1. 4H-SiC:Tl (P63mc, [Tl] = 3.0×10²¹ cm⁻³, 6.25% of C sites), periodic array of neutral dopants, site beside 4 Si (hexagonal), at the undoped r2SCAN lattice, site symmetry 3m, no spin-orbit coupling: HSE06 on r2SCAN geometries (remark: not checked against measurements; the structure may be peculiar to so small a cell; another form is close in energy, and other methods may prefer it; the conduction band edge is ill-defined) doping-induced shift of the fourth-lowest level in the CB-edge splitting 0.416 eV, spectral weight of the fourth-lowest level into which the conduction band edge splits 25 %
2. 2H-WS2 (P63/mmc) with a substitutional Tc_W density of 7.7×10²⁰ cm⁻³ (4.17% of the W sublattice), bulk layered crystal, periodic array of neutral dopants, at the undoped r2SCAN+rVV10 lattice, site symmetry mm2, no spin-orbit coupling: r2SCAN on r2SCAN+rVV10 geometries (remark: not checked against measurements; another form is close in energy, and other methods may prefer it; the conduction band edge is ill-defined) shift on doping of the fourth-lowest level into which the conduction band edge splits (minority spin) 0.106 eV, spectral weight of the fourth-lowest level into which the conduction band edge splits (minority spin) 16 %
3. SiC (polytype 3C, space group F-43m, dopant V, C-site dopant occupancy 3.12%, concentration 1.5×10²¹ cm⁻³), periodic array of neutral dopants, at the undoped r2SCAN lattice, site symmetry 3m, no spin-orbit coupling: r2SCAN (remark: not checked against measurements; its carriers are neither clearly free nor bound; the conduction band edge is ill-defined) shift on doping of the fourth-lowest level into which the conduction band edge splits (majority spin) 0.747 eV, spectral weight of the fourth-lowest level into which the conduction band edge splits (majority spin) 14 %